Computed values

At the r²SCAN level, CuLi2O3 in C2/m shows a volume of 8.3 Å³/atom.

At the HSE level, Yb3BaO4 in Pm-3m shows a calculated least direct gap of 1.23 eV.

According to HSE, TiVF6 in P312 has a calculated least direct gap of 1.78 eV and a density of 3.49 g/cm³.

According to r²SCAN, Tl3TaPo4 in I-43m has an electronic permittivity by r2SCAN of 11.07.

According to PBE0, cristobalite-type BPO4 in I-4 has an energy of formation of -2.42 eV/atom.

At the r²SCAN level, CoCs2S2 in Ibam shows a largest atomic moment of 2.28 μB, a magnetisation of 0.00 T and a lead of parallel spins over the best other order of -101 meV per magnetic atom.

According to r²SCAN, Ba2SrTi3O9 in Cmc21 has a density of 5.53 g/cm³, an energy above competing phases of 26 meV/atom and a cohesive energy of 6.43 eV/atom.

At the r²SCAN+rVV10 level, AgCuAl2Te4 in I-4 shows a volume of 28.6 Å³/atom.

According to r²SCAN, Li2Ni3CuGe2 in R3m has a bulk modulus of 135 GPa.

At the r²SCAN level, Pd2GdGe2 in I4/mmm shows an energy given off on taking up N2 of 2.23 eV per molecule and a mass that the first step takes up as N2 of 2.7 %.

At the r²SCAN+rVV10 level, SrBiSnI4 in R-3m shows a net moment of 0.00 μB/atom.

At the r²SCAN level, Sm6Mo5Te28 in Cm shows an energy of formation of -0.81 eV/atom.